{"compound": "(100) silicon substrate, originally bare with buckled dimers in a p(2×2) pattern, that has taken up 6.8 × 10¹⁴ Cl atoms cm⁻²", "system": "recoil ejection of Cl from the surface, 1.18 nm² slab at 0 K, outermost Cl with 1 bond to substrate Si, launched at 5.109 eV along the outward normal, single run", "method": "r²SCAN molecular dynamics", "change in potential energy ΔU at t = 10.13 fs [eV]": 0.96, "change in potential energy ΔU at t = 22.52 fs [eV]": 2.16, "change in potential energy ΔU at t = 38.03 fs [eV]": 3.20, "change in potential energy ΔU at t = 58.63 fs [eV]": 4.00, "change in potential energy ΔU at t = 82.47 fs [eV]": 4.23}
{"compound": "clean W(100)", "system": "one impact of a neutral 8 eV He atom, normally incident, aimed 1.46 Å from one top-layer W atom and 1.59 Å from another, substrate temperature 0 K, depths relative to the highest substrate atom, negative above it", "method": "r²SCAN molecular dynamics", "remark": "one trajectory, not a mean", "change in potential energy ΔU at t = 24.5 fs [eV]": 6.34, "change in potential energy ΔU at t = 28 fs [eV]": 4.76, "change in potential energy ΔU at t = 37.1 fs [eV]": 1.60, "change in potential energy ΔU at t = 44.4 fs [eV]": 0.45, "change in potential energy ΔU at t = 47.9 fs [eV]": 0.38, "change in potential energy ΔU at t = 54.9 fs [eV]": 0.40}
{"compound": "clean Pt(111)", "system": "one impact of a neutral 14.3 eV Xe atom, projectile launched 45° from the normal, aimed to miss one top-layer platinum atom by 1.63 Å and another by 1.95 Å, 0 K substrate, depths taken from the highest host atom, negative above it", "method": "r²SCAN molecular dynamics", "remark": "one trajectory, not a mean", "change in potential energy ΔU at t = 1.3 fs [eV]": -0.06, "change in potential energy ΔU at t = 16.5 fs [eV]": -0.10, "change in potential energy ΔU at t = 30.6 fs [eV]": -0.12, "change in potential energy ΔU at t = 44.7 fs [eV]": -0.04, "change in potential energy ΔU at t = 59 fs [eV]": 0.36, "change in potential energy ΔU at t = 73.5 fs [eV]": 1.43}